{"compound": "ZrAuZn2 intermetallic", "space_group": "No. 216", "method": "DFT-PBEsol", "mean atomic volume [A^3/atom]": 17}
{"compound": "Pt4Mg5Ga intermetallic", "space_group": "No. 12", "method": "DFT-r2SCAN", "density [g cm⁻³]": 8.969, "mean nearest-neighbor separation [Å]": 2.649, "cell length a [Å]": 13.23, "cell length b [Å]": 4.377, "lattice constant c [Å]": 7.563, "cell angle beta (conventional cell) [degrees]": 124.8}
{"compound": "Mn5Si3-type Zr5Si3", "system": "silver at the zirconium position (Ag_Zr) (8-fold site), site fraction 1/20", "method": "AM05", "remark": "doubtful: it includes the strain energy of another functional's geometry", "ΔE_sub [eV]": 2.1}
{"compound": "RuTlOCl4", "system": "Se substituting for Cl in a sheet, 1 in 16", "method": "DFT-HSE06", "density of states N(E) averaged over approximately EF ± 0.4 eV [states/eV per atom]": 0.228}
{"compound": "RhCo8", "space_group": "I4/mmm", "method": "PBEsol+SOC", "density of states N(E) averaged over approximately EF ± 0.2 eV [states/eV per atom]": 1.198, "maximum atom-resolved spin moment [μ_B]": 1.637, "maximum on-site orbital magnetic moment (absolute value) [μ_B]": 0.072}
{"compound": "SrMgPd2 intermetallic", "space_group": "No. 166", "system": "(11-20) face, 6.8 Å thick", "method": "DFT-PBEsol", "E_vac − EF [eV]": 3.6}
{"compound": "TiRuSi", "space_group": "Pnma", "system": "(100) surface, 6.0 Å film", "method": "DFT-r2SCAN", "mean nearest-neighbor separation [Å]": 2.412, "vertical distance between the film's topmost and bottommost nuclei [Å]": 5.264, "separation of the closest pair of atoms [Å]": 2.337}
{"compound": "Ba2Sc2Sb2P", "space_group": "I4/mmm", "system": "neutral Sc-on-Sb antisite, 35-atom cell, from the pure elements", "method": "DFT-r2SCAN", "ΔEf [eV]": 4.6}
{"compound": "Ti2Si (titanium silicide)", "space_group": "No. 194", "system": "(10-10) face, 7.6 Å thick", "method": "DFT-PBEsol", "theoretical energy band gap [eV]": 0.0}
{"compound": "ordered Hg0.125Zn0.875S0.5Te0.5", "space_group": "No. 156", "system": "neutral zinc vacancy (V_Zn) (site 4 of 7), 48-atom simulation cell", "method": "DFT-HSE06", "remark": "doubtful: the run may have ended in a false, metastable or unconverged electronic or spin state", "net spin magnetic moment per cell [μ_B]": 0.000, "maximum atom-resolved spin moment [μ_B]": 0.000}
{"compound": "Cr8B3C", "space_group": "No. 5", "method": "DFT-PBEsol", "density of states N(E) averaged over approximately EF ± 0.4 eV [states/eV per atom]": 0.800, "enthalpy of mixing ΔH_mix from the Fddd end members Cr2B and Cr2C [meV atom⁻¹]": -11.67}
{"compound": "LaYNi4Ga2 intermetallic", "space_group": "No. 187", "system": "cobalt at the nickel position (Co_Ni) (next to 3 Ga, 1 La, 3 Ni and 3 Y), site fraction 1/16", "method": "DFT (LDA)", "remark": "doubtful: it includes the strain energy of another functional's geometry", "ΔE_sub [eV]": 0.6}